PBEsol gives the neutral point defect Au_Cs in Cs₂AuMnBr₆ (cesium gold manganese bromide) (I4/mmm) (periodic cell with 30 atoms) (remark: doubtful: the moment doesn't fit the electron count, so bands are partly filled on this k-mesh) a net spin magnetic moment per cell of 11.78 μ_B and a maximum atom-resolved spin moment of 3.734 μ_B.
PBEsol gives the neutral point defect V_As (site 3 of 3) in GaAl₄P₂As₃ (R3m) (periodic cell with 70 atoms) (remark: doubtful) a net spin magnetic moment per cell of 0.500 μ_B and a maximum atom-resolved spin moment of 0.040 μ_B.
PBEsol+U gives Co substituting for Cu (site 2 of 2) in Cu2NiSnO4 (P2/m) (12.5% Co) a net spin magnetic moment per cell of 10 μ_B and a maximum atom-resolved spin moment of 2.088 μ_B.
PBEsol gives the neutral point defect Ga_Mn (site 1 of 2) in InMn₂GaO₆ (indium manganese gallium oxide) (R3) (periodic cell with 40 atoms) a net spin magnetic moment per cell of 28 μ_B and a maximum atom-resolved spin moment of 3.778 μ_B.
PBEsol predicts that the neutral point defect Al_Ge (site 1 of 2) in Al₂Ge₂O₇ (P2₁/m) (periodic cell with 44 atoms) has a net spin magnetic moment per cell of 1 μ_B and a maximum atom-resolved spin moment of 0.383 μ_B.
r2SCAN predicts that the point defect Ti_Ga (site 2 of 2) in CaGa₄O₇ (calcium gallium oxide) (C2/c) (site fraction 1/8) has a net spin magnetic moment per cell of 0.944 μ_B and a maximum atom-resolved spin moment of 0.576 μ_B.
r2SCAN+rVV10 predicts that the point defect Sc_Mo (site 2 of 4) in Mo₄SSeTe₆ (P1) (site fraction 1/16) has a net spin magnetic moment per cell of 0.997 μ_B and a maximum atom-resolved spin moment of 0.325 μ_B.
r2SCAN+rVV10 predicts that the neutral point defect V_Mn in HgMnF₆ (mercury manganese fluoride) (R-3) (periodic cell with 32 atoms) has a net spin magnetic moment per cell of 11 μ_B and a maximum atom-resolved spin moment of 2.549 μ_B.
r2SCAN gives the point defect Gd_Hf in t-HfO₂ (site fraction 1/8) a net spin magnetic moment per cell of 6 μ_B and a maximum atom-resolved spin moment of 6.816 μ_B.
PBEsol+U predicts that the point defect Pb_Bi in NiBiF₅ (nickel bismuth fluoride) (C2/c) (site fraction 1/4) (remark: not the ground state) has a net spin magnetic moment per cell of 7 μ_B and a maximum atom-resolved spin moment of 1.764 μ_B.
PBEsol gives the neutral point defect V_As (site 3 of 5) in Al₇P₂As₅ (Cm) (periodic cell with 42 atoms) (remark: doubtful: the moment doesn't fit the electron count, so bands are partly filled on this k-mesh) a net spin magnetic moment per cell of 0.500 μ_B and a maximum atom-resolved spin moment of 0.035 μ_B.
rVV10 predicts that P substituting for S (site 1 of 3) in In5Ga3Se5S3 (P3m1) (1 in 9) (remark: doubtful) has a net spin magnetic moment per cell of 0.125 μ_B and a maximum atom-resolved spin moment of 0.037 μ_B.
r2SCAN+rVV10 predicts that the point defect Co_Ag in chalcopyrite AgGaSe₂ (site fraction 1/8) has a net spin magnetic moment per cell of 2.074 μ_B and a maximum atom-resolved spin moment of 1.997 μ_B.
BEEF-vdW gives the point defect Mn_Ag in AgCu₂PS₄ (Pmn2₁) (site fraction 1/4) a net spin magnetic moment per cell of 4 μ_B and a maximum atom-resolved spin moment of 3.796 μ_B.
LDA predicts that the point defect Bi_Te in SnTeS₄ (Pmn2₁) (site fraction 1/4) (remark: doubtful: the moment doesn't fit the electron count, so bands are partly filled on this k-mesh) has a net spin magnetic moment per cell of 0.547 μ_B and a maximum atom-resolved spin moment of 0.093 μ_B.
r2SCAN+D3(BJ)-ATM predicts that the point defect Se_Mg in MgVO₃ (magnesium vanadium oxide) (Cmcm) (site fraction 1/8) has a net spin magnetic moment per cell of 6 μ_B and a maximum atom-resolved spin moment of 0.782 μ_B.
r2SCAN gives Pd substituting for Cu in 2H-CuAlO2 (P63/mmc) (1 in 8) a net spin magnetic moment per cell of 1 μ_B and a maximum atom-resolved spin moment of 0.349 μ_B.
r2SCAN predicts that a neutral Zr vacancy (4-fold site) in Zr3PbO8 (I-42m) (24-atom cell) has a net spin magnetic moment per cell of 4 μ_B and a maximum atom-resolved spin moment of 0.808 μ_B.
AM05 gives a neutral Ba interstitial in BaRhBiO6 (P312) (27-atom cell) a net spin magnetic moment per cell of 4 μ_B and a maximum atom-resolved spin moment of 0.725 μ_B.
N12 gives the point defect Te_Br in CuGaBr₄ (copper gallium bromide) (I-4) (site fraction 1/20) a net spin magnetic moment per cell of 1 μ_B and a maximum atom-resolved spin moment of 0.330 μ_B.
PBEsol predicts that the point defect N_O (site 4 of 6) in CdZn₂O₃ (cadmium zinc oxide) (Pm) (8.33% N-doped) has a net spin magnetic moment per cell of 0.979 μ_B and a maximum atom-resolved spin moment of 0.435 μ_B.
LDA+U gives the point defect P_O (site 5 of 5) in U₃H₂O₁₀ (P-1) (site fraction 1/20) a net spin magnetic moment per cell of 1 μ_B and a maximum atom-resolved spin moment of 0.461 μ_B.
LDA+SOC predicts that Re substituting for Ge in chalcopyrite CdGeAs2 (I-42d) (1 in 8) (remark: doubtful) has a net spin magnetic moment per cell of 0.072 μ_B and a maximum atom-resolved spin moment of 0.010 μ_B.
r2SCAN predicts that Li substituting for Si in α-quartz SiO2 (P3221) (8.33% Li) has a net spin magnetic moment per cell of 3 μ_B and a maximum atom-resolved spin moment of 0.669 μ_B.